First-principles data

Ga3Co2Mn (P4/mmm, #123)
functional: LDA
net magnetization: 0.40 Bohr magnetons per atom